crystal & space group & case & method & result \\
\hline
SrGaAlSe4 & P4/nbm & - & PBEsol & static dielectric constant ε$_0$ 10 \\
Pb$_2$STe & R$\bar{3}$m & at 2 GPa & HSE06 & computed direct band gap 0.861 eV \\
A15 Mo$_3$Sn & - & - & PBEsol & electron-phonon coupling parameter 0.444; electron mean free path at 300 K 5.840 nm \\
Cr$_3$Mo$_2$WB$_6$ & C2 & - & MACE-MPA-0 (machine-learned potential) & modulus of rigidity (Hill average) 209.0 GPa; Hill-averaged Young's modulus 511.8 GPa; Poisson's ratio (Voigt–Reuss–Hill average) 0.224; isotropic aggregate V$_P$ 8.157 km s⁻¹; polycrystalline transverse sound velocity 4.863 km s⁻¹; Θ$_D$ (elastic) 761.0 K \\